Calculated properties

clean Ru(0001), C atom (in C2H5Ga; bonded to 3 H and C) of reacted GaEt3 (split into C2H5Ga (on Ru) and 2 × C2H5 (on Ru)), coverage 0.99 per nm² by r2SCAN on r2SCAN+rVV10 geometries (remark: other products may be lower) → Bader charge of C (ground state) -0.01 e
amorphous SiO2 bearing 4.1 silicon-bound CH3 groups per square nanometer, C atom (in a molecule with no bond to the surface; bonded to 2 H and 2 C) of intact adsorbed (3-aminopropyl)triethoxysilane, coverage 0.69 per nm² by r2SCAN on r2SCAN+rVV10 geometries (remark: one small patch, and a learned potential made the glass) → Bader charge of C (ground state) 0.05 e, Bader charge of C (with the core hole, counting its charge) -1.05 e, adsorbate's gain of Bader electrons with the core hole (which overstates the charge transfer) 0.06
hydroxylated monoclinic HfO2(-111), with 2.3 terminal OH and 2.3 bridging OH per nm², C atom (in C5H13O2Si; bonded to 2 H, C and Si) of the adsorbed product of the step O-H* + Si(nPr)(OMe)3 → O-Si(nPr)(OMe)2* + MeOH, coverage 0.76 per nm² by r2SCAN on r2SCAN+rVV10 geometries (remark: the product may have lower forms) → Bader charge of C (ground state) -0.64 e, Bader charge of C (with the core hole, counting its charge) -1.34 e, adsorbate's gain of Bader electrons with the core hole (which overstates the charge transfer) 0.15
TiSi2(001) (Strukturbericht C54, clean surface), C atom (bonded to 3 H and C; 3.4 Å above the adsorbate-free surface's top heavy atom) of intact adsorbed AlEt3, coverage 0.64 per nm² by r2SCAN on r2SCAN+rVV10 geometries (remark: the thin slab distorts; the surface is metastable, as it has a lower form) → Bader charge of C (ground state) 0.03 e, Bader charge of C (with the core hole, counting its charge) -1.10 e, adsorbate's gain of Bader electrons with the core hole (which overstates the charge transfer) 0.37
clean Rh(111), C atom (in C2H5Ga; bonded to 2 H, C and Ga) of reacted GaEt3 (split into C2H5Ga (on Rh) and 2 × C2H5 (on Rh)), coverage 1.01 per nm² by r2SCAN on r2SCAN+rVV10 geometries (remark: other products may be lower) → Bader charge of C (ground state) -0.37 e, Bader charge of C (with the core hole, counting its charge) -1.15 e, adsorbate's gain of Bader electrons with the core hole (which overstates the charge transfer) 0.82
amorphous Al2O3 surface at a coverage of 7.2 OH per nm², C atom (bonded to 2 H and 2 F) of intact adsorbed CH2F2, coverage 0.90 per nm² by r2SCAN on r2SCAN+rVV10 geometries (remark: one small patch, and a learned potential made the glass; the surface is metastable, as it has a lower form; less sure, as electrons probably drifted into a level that the hole pulls down) → Bader charge of C (with the core hole, counting its charge) 0.19 e, adsorbate's gain of Bader electrons with the core hole (which overstates the charge transfer) 0.14
bare Co(0001), C atom (bonded to 3 H and C) of intact adsorbed EtSH, coverage 1.19 per nm² by r2SCAN on r2SCAN+rVV10 geometries (remark: at best metastable, as a reacted form is lower) → Bader charge of C (ground state) 0.04 e
clean Mo(110), C atom (in C5O5W; bonded to O and W, and to 3 Mo of the surface; one of 3 alike) of the adsorbed product of the step W(CO)6 → W(CO)5* + CO*, coverage 0.89 per nm² by r2SCAN on r2SCAN+rVV10 geometries (remark: the product may have lower forms) → Bader charge of C (ground state) -0.03 e, Bader charge of C (with the core hole, counting its charge) -0.61 e, adsorbate's gain of Bader electrons with the core hole (which overstates the charge transfer) 1.06, range of the initial-state C 1s shifts over the like atoms (highest less lowest) 0.24 eV